DFT results

PdZn5 (Amm2), (110) surface, d_slab = 3.5 Å; rev-vdW-DF2; WF 4.48 eV
Zr2NiCu (P21/m), (100) surface, d_slab = 9.9 Å; HSEsol+SOC; WF 3.91 eV
Ti5CN4 (I4/mmm), (110) surface, d_slab = 8.4 Å; rMS-RPBEl; WF 2.67 eV
Sc2Pt2Ga (Immm), (100) surface, d_slab = 4.2 Å; HSE; WF 3.91 eV
Cs2Pt2NiSe4 (Fmmm), (110) surface, 8.5 Å film; r²SCAN; WF 4.10 eV
Y2RhZn6 (P-3m1), (11-20) surface, d_slab = 5.6 Å; r²SCAN; WF 4.10 eV
TaIr (Pmma), (100) surface, d_slab = 13.7 Å; r²SCAN+SOC; WF 4.44 eV
LaAlGe, (110) surface slab, thickness: approx. 8 Å; vdW-DF-cx; WF 3.35 eV
ScPdIn2 (Cmcm), (001) surface, d_slab = 14.5 Å; GGA-PBEsol; WF 4.06 eV
Pd2Ni, (001) surface slab, thickness ≈ 12 Å, indexed as {110} in the underlying cubic cell; HSE; WF 4.23 eV
Bi2SbTe (R-3m), (10-10) surface, d_slab = 4.0 Å; r²SCAN; WF 4.67 eV
HfIrAl2 (Cmcm), (010) surface, d_slab = 4.8 Å; r²SCAN; WF 4.28 eV